Computed values

Q: What does HSE06 give for the point defect Br<sub>O</sub> in ferroelectric LiNbO<sub>3</sub>?
A: The r<sub>min</sub>(Br–O), charge state q = +7 is 1.64 Å, the distance of the Br atom from the lattice site, charge +7 is 2.09 Å, the r<sub>min</sub>(Br–O), charge state q = +5 is 1.70 Å, the distance of the Br atom from the lattice site, charge +5 is 1.56 Å, the r<sub>min</sub>(Br–Li), charge state q = +1 is 2.28 Å and the distance of the Br atom from the lattice site, charge +1 is 0.38 Å.

Q: What does HSE06 give for the point defect Br<sub>O</sub> in B-Nb<sub>2</sub>O<sub>5</sub> (on the 4e site with 2 Nb neighbours at a mean 1.93 Å)?
A: The r<sub>min</sub>(Br–O), charge state q = +7 is 1.67 Å, the distance of the Br atom from the lattice site, charge +7 is 2.19 Å, the r<sub>min</sub>(Br–Nb), charge state q = +1 is 2.55 Å, the distance of the Br atom from the lattice site, charge +1 is 0.63 Å, the r<sub>min</sub>(Br–Nb), charge state q = 0 is 2.51 Å and the distance of the Br atom from the lattice site, charge 0 is 0.68 Å.

Task: estimate the HSE06 result for the point defect Br<sub>O</sub> in WO<sub>3</sub> [P2<sub>1</sub>/c] (on the 4e site with 2 W neighbours at a mean 1.97 Å) (remark: this charge state isn't settled).
Answer: r<sub>min</sub>(Br–O), charge state q = +6 1.74 Å, distance of the Br atom from the lattice site, charge +6 2.29 Å, r<sub>min</sub>(Br–O), charge state q = +5 1.76 Å, distance of the Br atom from the lattice site, charge +5 1.77 Å, r<sub>min</sub>(Br–O), charge state q = +3 2.02 Å and distance of the Br atom from the lattice site, charge +3 1.25 Å